When the gas-phase dissociation In(Me-amd)⁺ → In⁺ + Me-amd (Me-amd: N,N'-dimethylacetamidinato) is calculated with ωB97M-V//ωB97X-D3(BJ) (remark: not checked against measurements), the energy of dissociation at 0 K is 1.97 eV.
We ran ωB97M-V//ωB97X-D3(BJ) on the IrO(OH)2⁺ + O + 2e⁻ channel in electron ionization of gaseous IrO2(OH)2 (remark: not checked against measurements) and found that its thermodynamic threshold energy at 0 K is 12.27 eV.
We ran HSE06 on r²SCAN geometries on an extra Li atom in phosphosilicate glass with one P to eight Si (electron chemical potential at midgap) (remark: not checked against measurements; the glass is a bond-switching model) and found that its most stable charge state is 1 e.
We ran PBE0-D3(BJ)/SMD//B3LYP-D4 on the aqueous oxidation of the In-N bond of In(OH)2(H2O)-NH2 (a cluster model of InN) by Br2 (3 further explicit waters, etchant at 1 mol/L, multistep oxidation) (remark: this method missed its lab check; no saddle was found, so a constrained structure stands in for it; includes the metal's uptake of water; the metal may hold too few waters) and found that its Gibbs free energy of the first transition state (N-Br bond formation) relative to the separated reactants at 25 °C is 67.0 kJ/mol.
We ran transition-state theory on r²SCAN+rVV10 on the reaction C3H8ClSi* + H2 → SiMe3Cl + H* at a full inhibitor layer of chlorotrimethylsilane (bound by SiMe3Cl → SiC3H8Cl* + ½ H2; 1.9 per nm²) on bare Ru(0001) (1.57 nm² cell, gas at 10 Pa) (remark: this method missed its lab check on layers' densities and losses; a barrierless path may exist; a higher saddle may lie on the way; some of the layer's molecules broke further as it was packed; the loss may only thin the layer; the reference surface relaxed to a lower form; the surface rearranged as it relaxed) and found that its log₁₀ of the net reaction rate per surface site (s⁻¹) at 150 °C, side reactions ignored is -1.2, its log₁₀ of the net reaction rate per surface site (s⁻¹) at 250 °C, side reactions ignored is -0.4, its log₁₀ of the net reaction rate per surface site (s⁻¹) at 350 °C, side reactions ignored is 0.2 and its log₁₀ of the net reaction rate per surface site (s⁻¹) at 450 °C, side reactions ignored is 0.7.
When MoO2Br2 adsorbed on a full inhibitor layer of aniline (bound by aniline → C6H6N* + ½ H2; 4.5 per nm²), less one molecule per cell, on clean (100) surface of TiN (A = 1.78 nm² per cell) is calculated with r²SCAN+rVV10, the minimum interatomic distance between Mo of the adsorbed molecule and N of the substrate surface is 2.11 Å, the minimum interatomic distance between O of the adsorbed molecule and Ti of the substrate surface is 1.85 Å, the h(Mo) of the precursor above the uppermost heavy atom of the unperturbed layer is -3.6 Å and the Bader net charge of the adsorbate is -1.24 e.
When the reaction CHCHCCC* → CHCHC* + C2* on Ni/Si-terminated NiSi(111) is calculated with r²SCAN+rVV10//rev-vdW-DF2 (remark: the same calculation in rev-vdW-DF2 missed its lab check; the surface itself rearranges), the E_TS − E_IS, with the adsorbed reactant as initial state is 1.81 eV.
When CH3O adsorbed on the Si-terminated C54 TiSi2(111) surface is calculated with rev-vdW-DF2, the net adsorbate charge (Bader partitioning of the electron density) is -0.83 e, the work function change upon adsorption at one adsorbate per 1.36 nm² is -0.36 eV and the highest-frequency harmonic mode of the adsorbate is 3038 1/cm.
When a neutral La atom interacting with a neutral Ta atom in vacuum (lowest electronic state found, head-on collision, vs. center-of-mass energy) is calculated with scalar-relativistic MP2 (remark: not checked against measurements; lacks spin-orbit coupling, which matters here), the closest-approach distance at 100 eV is 1.247 Å and the closest-approach distance at 300 eV is 1.002 Å.
We ran collision theory for hard spheres 5 Å across on the ligand-exchange pathway from MoCl5 + AlH3 to MoHCl4 + AlH2Cl in the gas phase (remark: not checked against measurements; no saddle was found, and the real rate may be far lower; the pair may be trapped as a complex) and found that its log10 k_∞ at 100 °C (upper limit, k_∞ in cm³ molecule⁻¹ s⁻¹) is -9.4, its log10 k_∞ at 200 °C (upper limit, k_∞ in cm³ molecule⁻¹ s⁻¹) is -9.3, its log10 k_∞ at 300 °C (upper limit, k_∞ in cm³ molecule⁻¹ s⁻¹) is -9.3 and its log10 k_∞ at 400 °C (upper limit, k_∞ in cm³ molecule⁻¹ s⁻¹) is -9.2.
We ran rev-vdW-DF2 on an ordered monolayer of the thiol C6H5F9S (R-SH → RS* + ½ H2, R = 1H,1H,2H,2H-perfluorohexyl) on bare Cu(111) (3.04 molecules per nm², 1 per cell) (remark: not checked against measurements; without the metal adatoms that real thiolates bind) and found that its energy of reaction per attached molecule starting from the unfunctionalised substrate and the gas (negative if downhill) is -1.57 eV and its ΔE_rxn per unit area (vs uncoated surface + gas, negative if exothermic) is -4.8 eV/nm².
We ran rev-vdW-DF2 on Al(Me-amd)(C2H5) adsorbed on Al/Ni-terminated NiAl(110) (Me-amd: N,N'-dimethylacetamidinate) and found that its longest C-N bond length in the adsorbate is 1.47 Å.
When a surface N atom (bonded to 2 H, and to Si of the adsorbate; accepting an H bond from N, donating an H bond to N; 0.9 Å above the adsorbate-free surface's top heavy atom) beside reacted SiCl2 (turned into Cl2H2NSi (with NH2 from the slab, on Si)) on (0001) surface of β-Si3N4 with NH2 and NH coverages of 6.0 and 6.0 nm⁻² (at a coverage of 0.67/nm²) is calculated with PBEsol ΔSCF on r²SCAN+rVV10 geometries (remark: its lab check passed, but had no case like this; other products may be lower), the N 1s XPS peak position on a binding-energy scale zeroed at the adsorbate-free surface's vacuum level and calibrated with one measured line is 402.55 eV and the N 1s BE shift from the substrate signal is 2.00 eV.
We ran r²SCAN + Boltzmann transport with a constant mean free path on HfNi3 (space group P63/mmc) (r2SCAN structure) (remark: this method missed its lab check; the mean Hall coefficient's sign depends on the scattering that is assumed; the bands' parts of the mean Hall coefficient nearly cancel, so unequal scattering could change even its sign; so anisotropic that a polycrystal's value can lie far from the mean) and found that its low-field ordinary Hall constant at 295 K for a field applied along the a direction (positive if hole-like) is -6.52 ×10⁻¹⁰ m³/C, its ordinary part of the weak-field Hall coefficient at 295 K for H//c (R_H < 0 if electron-like) is 11.7 ×10⁻¹⁰ m³/C and its ordinary Hall effect (OHE) coefficient averaged over orientations at 295 K (weak field, negative for electrons) is -0.450 ×10⁻¹⁰ m³/C.
When gaseous Co(CO)(NO)(PF3) (name: carbonyl(nitrosyl)(trifluorophosphine)cobalt) is calculated with ωB97M-V//ωB97X-D3(BJ) (remark: spin-contaminated), the ΔE for cation relaxation from the neutral equilibrium structure is -0.69 eV and the anion relaxation energy (E_relaxed − E_neutral geometry) is -0.55 eV.
We ran B2GP-PLYP-D3(BJ)//ωB97X-D3(BJ) on the gas-phase dissociative electron attachment e⁻ + Al(OEt)3 → Al(OEt)2⁻ + OEt (remark: not checked against measurements; a structure keeps a stray imaginary mode) and found that its thermodynamic threshold energy at 0 K is 3.49 eV.